Computed values

- gaseous GaH3(PMe3)⁻, doublet, in loosely held pieces, anion of: trihydrido(trimethylphosphine)gallium: ωB97X-D3(BJ) (remark: the ion is at best metastable) Hirshfeld charge on the Ga atom -0.24 e, Hirshfeld spin population on the Ga atom 0.81
- InGaZnO4 [P2/m], Sn on Ga's site next to interstitial F, Ga and Zn ordered in rows, charge +1, spin 1/2, about Cs symmetry: PBEsol on HSE06 geometries net spin on all the F atoms 0.03 electrons, net spin on all the Ga atoms -0.01 electrons, net spin on all the In atoms 0.00 electrons, net spin on all the O atoms 0.95 electrons, net spin on all the Sn atoms 0.00 electrons, net spin on all the Zn atoms 0.03 electrons
- amorphous SiO$_{2}$ with a surface OH density of 4.1 nm⁻², band of the bend of SiH bonded to Cl and two O (2 modes per cell) at the reacting site after the step O-SiHCl2* + H2O → O-SiHCl(OH)* + HCl (earlier: SiHCl3 binds at O-H and loses Cl as HCl), 1.5 nm² per periodic cell: rev-vdW-DF2 (remark: not checked against measurements; one small patch, and a learned potential made the glass; the product may have lower forms) infrared intensity (per cell, field normal to the surface) 7.1 km/mol
- baddeleyite-type hafnia, rhodium on the hafnium site, total magnetic moment 0 μB for q = -1 and 1 μB for q = -2: HSE06 (remark: the host also self-traps holes; such energies were too low in their lab check) vertical emission energy if radiative (hole capture at charge -2) 2.74 eV, vertical photoionization energy (hole release from charge -1) 5.48 eV
- hydrogenated amorphous silicon carbonitride (SiCN:H) with 21% H (modelled as Si46N32C26H28), reaction Si-C + NH3 → Si-NH2 + H-C of one molecule with one Si-C bond, at one 1.88 Å bond picked as typical, with the attacked Si bonded to 2 N and 2 C, and the leaving C to 1 H and 3 Si at angles of 109°, 114° and 116° to the bond: PBE0-D3(BJ) on r2SCAN+rVV10 geometries (remark: the glass is a bond-switching model; this glass's gap and easiest reactions may be those of defects) calculated gap of the cell at Γ (before the molecule comes) 3.19 eV, calculated gap of the cell at Γ (with the molecule beside it, before it reacts) 3.19 eV, calculated gap of the cell at Γ (at the transition state) 3.19 eV, calculated gap of the cell at Γ (in the product) 3.19 eV
- Cu$_{2}$O(100) with 5.6×10¹⁴ cm⁻² bridging OH (copper native oxide model), methoxo(methyl)bis(methylcyclopentadienyl)hafnium adsorbed, in-plane cell area 1.43 nm²: transition-state theory on optB88-vdW//r2SCAN+rVV10 (remark: not checked against measurements) Arrhenius activation energy of molecular desorption (250 °C) 1.14 eV, log10 of the rate constant of molecular desorption in s⁻¹ (150 °C) 6.0, log10 of the rate constant of molecular desorption in s⁻¹ (250 °C) 8.6, log10 of the rate constant of molecular desorption in s⁻¹ (350 °C) 10.4, log10 of the rate constant of molecular desorption in s⁻¹ (450 °C) 11.6
- Mo(NH$_{2}$)(OH)* → MoO(NH$_{2}$)* + H* on the Mo/N-terminated β-Mo$_{2}$N(001) surface: RPBE//rev-vdW-DF2 (remark: this method puts whole depositions too far uphill; the program warned about an electronic state) reaction energy (each species adsorbed separately) -0.70 eV
- pair of neutral Nb and Re atoms in vacuum, lowest state found, E$_{int}$/V$_{nn}$, with V$_{nn}$ the nuclear repulsion energy: scalar-relativistic r2SCAN (remark: not checked against measurements; lacks spin-orbit coupling, which matters here) screening function (1.1 Å apart) 0.00321, screening function (1.2 Å apart) 0.00205, screening function (1.3 Å apart) 0.00126, screening function (1.4 Å apart) 0.000715, screening function (1.5 Å apart) 0.000348, screening function (1.6 Å apart) 0.000109
- 5-layer stack of WS2 in AbA BcB CaC BcB AbA stacking, atomic planes listed from the bottom, A/B/C for anions and a/b/c for cations: optB86b-vdW (remark: not checked against measurements) mean electrostatic potential at layer 2's atoms minus layer 1's (from the bottom) -49.5 mV, mean electrostatic potential at layer 3's atoms minus layer 2's (from the bottom) -56.6 mV, mean electrostatic potential at layer 4's atoms minus layer 3's (from the bottom) 56.6 mV, mean electrostatic potential at layer 5's atoms minus layer 4's (from the bottom) 49.5 mV
- aqueous cleavage of the Ge-O bond of GeH(GeH3)2-OH (a cluster model of germanium) by HF2⁻, with 3 extra explicit water molecules and 1 M etchant, via an associative route: PBE0-D3(BJ)/SMD//B3LYP-D4 (remark: this method missed its lab check; the change with temperature is unreliable) log10 of the Eyring rate per bond in s⁻¹ (80 °C, 1 mol/L of etchant) 3.5
- bare TiN(100), surface Ti atom (bonded to 5 N, and to S of the adsorbate; 0.1 Å below the adsorbate-free surface's top heavy atom) beside intact adsorbed HexSH, coverage 0.86 per nm²: RPBE ΔSCF on r2SCAN+rVV10 geometries (remark: its lab check passed, but had no case like this; its calibration, in a metal, may not carry over) core-level Ti 2p3/2 binding energy (from the Fermi level, calibrated to one measured line) 454.81 eV
- C$_{2}$H$_{2}$/fluorinated α-Al$_{2}$O$_{3}$(0001) (15.3 bridging F nm⁻²), undissociated, 0.73 molecules/nm²: r2SCAN+rVV10 vacuum level shift on adsorption -0.02 eV
- Co adatom on Co(0001), adsorbed without reacting with the surface: RPBE (remark: the same calculation in r2SCAN+rVV10 missed its lab check) binding energy against the free atom (positive if bound) 3.36 eV
- gaseous GaH, name: gallium monohydride: PBE0-D3(BJ)//ωB97X-D3(BJ) (remark: not checked against measurements) adiabatic ionization energy 8.36 eV, vertical electron affinity 0.18 eV
- CH$_{3}$C(CH$_{3}$)CHC(CH$_{3}$)CH$_{3}$(ads) on Ru(10$\bar{1}$1): rev-vdW-DF2 net Bader charge on the adsorbate -0.38 e, work function change on adsorption (one adsorbate per 0.93 nm²) -1.28 eV, highest harmonic wavenumber of the adsorbate 3000 cm-1
- ZrO$_{2}$:Mg (Pca2₁, 3.12% cation-site substitution, 1.56% of O sites vacant for charge balance), (001) film, biaxial strain ε = 0%, one quasi-random cation arrangement in a Zr$_{31}$MgO$_{63}$ cell: GGA-PBEsol (remark: not checked against measurements) lattice constant a 5.248 Å, lattice constant b 5.049 Å, lattice constant c 5.081 Å